{"compound": "Al1 Ca3 Ir2 Mg1 Na1 O12", "space_group": "I4₁/a", "method": "DFT-r2SCAN", "noncollinear (NCL) energy gain ΔE vs. the lowest collinear (CL) state [meV per magnetic atom]": 3.5, "stabilisation energy of non-collinear magnetic order at fixed crystal structure [meV per magnetic atom]": 3.9, "noncoplanar energy gain ΔE vs. the lowest collinear or coplanar spin arrangement [meV per magnetic atom]": 0.0, "stabilisation energy of the lowest-energy order found (collinear or non-collinear) with respect to the candidate's own magnetic order [meV per magnetic atom]": 31.7, "∠(S_i, S_j) for the closest spins that are neither parallel nor antiparallel [deg]": 142, "net magnetisation per magnetic atom with non-collinear spins allowed [μ_B]": 0.33}
{"compound": "Sm₂MoMn₃Ge₄ (samarium molybdenum manganese germanide)", "space_group": "P-4m2", "method": "DFT-r2SCAN", "noncollinear (NCL) energy gain ΔE vs. the lowest collinear (CL) state [meV per magnetic atom]": 25.5, "stabilisation energy of non-collinear magnetic order at fixed crystal structure [meV per magnetic atom]": 19.7, "noncoplanar energy gain ΔE vs. the lowest collinear or coplanar spin arrangement [meV per magnetic atom]": 0.0, "stabilisation energy of the lowest-energy order found (collinear or non-collinear) with respect to the candidate's own magnetic order [meV per magnetic atom]": 25.5, "∠(S_i, S_j) for the closest spins that are neither parallel nor antiparallel [deg]": 99, "energy gain of the most stable spin configuration, collinear or otherwise, over ferromagnetic alignment [meV per magnetic atom]": 115}
{"compound": "C2 Cu1 F12 Fe2 Ge1 O4", "space_group": "C2/c", "method": "r2SCAN+U+rVV10", "noncollinear (NCL) energy gain ΔE vs. the lowest collinear (CL) state [meV per magnetic atom]": 4.5, "stabilisation energy of non-collinear magnetic order at fixed crystal structure [meV per magnetic atom]": 4.1, "noncoplanar energy gain ΔE vs. the lowest collinear or coplanar spin arrangement [meV per magnetic atom]": 0.0, "stabilisation energy of the lowest-energy order found (collinear or non-collinear) with respect to the candidate's own magnetic order [meV per magnetic atom]": 4.5, "energy gain of the most stable spin configuration, collinear or otherwise, over ferromagnetic alignment [meV per magnetic atom]": 68}
{"compound": "Mn3Pd", "space_group": "P-4m2", "method": "DFT (LDA)", "noncollinear (NCL) energy gain ΔE vs. the lowest collinear (CL) state [meV per magnetic atom]": 36.2, "stabilisation energy of non-collinear magnetic order at fixed crystal structure [meV per magnetic atom]": 36.2, "noncoplanar energy gain ΔE vs. the lowest collinear or coplanar spin arrangement [meV per magnetic atom]": 0.0, "stabilisation energy of the lowest-energy order found (collinear or non-collinear) with respect to the candidate's own magnetic order [meV per magnetic atom]": 43.4, "∠(S_i, S_j) for the closest spins that are neither parallel nor antiparallel [deg]": 120, "net magnetisation per magnetic atom with non-collinear spins allowed [μ_B]": 0.00}